DFT results

Cd4BeSe3Te2 [#44], in the BeZn4Se3Te2 lattice by GGA-PBEsol -> directionally averaged hole effective mass (harmonic mean) 0.207 m_0
BiYbO4 [#141], in the YbVO4 lattice by mBJ (remark: 4f levels left out) -> directionally averaged hole effective mass (harmonic mean) 0.597 m_0